Tl3BiSe3 in R3m | TASK | calculated smallest direct gap: 1.554 eV
rhombohedral LiZnSH in R-3m | HSE06 | calculated smallest direct gap: 4.354 eV | hole mass (harmonic mean over directions): 0.600 m_e
rhombohedral Ga3AlAs2Sb2 in R3m | HSE06 | calculated smallest direct gap: 0.300 eV
CaIn2Te4 in I-4 | r2SCAN+rVV10 | calculated smallest direct gap: 1.681 eV